We ran PBEsol with a finer k-mesh on r²SCAN+rVV10 geometries on a ferroelectric Pca2_1 Hf$_{0.5}$Zr$_{0.5}$O$_{2}$(001) film sandwiched between Ti-terminated TiN(111) electrodes under short-circuit conditions (8 cation planes thick, ordered alloy, rock-salt TiN strained to fit the film, abrupt single-domain model, polarization counted from cubic fluorite, with Y in place of all the outermost cations and 1/2 O removed for each outermost cation at its top interface) (remark: not checked against measurements) and found that its energy asymmetry between the polar states, E(P$_{up}$) − E(P$_{down}$) is -0.52 J m-2.
When the gas-phase dissociative electron attachment e⁻ + SbCl2(NHtBu) → SbCl(NHtBu) + Cl⁻ is calculated with ωB97M-V//ωB97X-D3(BJ) (remark: not checked against measurements), the thermodynamic energy threshold E$_{thr}$ at 0 K is -0.09 eV.